DFT-PBEsol gives BaPb4Te2S3 (Imm2) (remark: doubtful: the cell and its end members may not have kept one structure) a mixing energy relative to BaPb4Te5 and BaPb4S5 in the Immm structure of 39.97 meV atom⁻¹.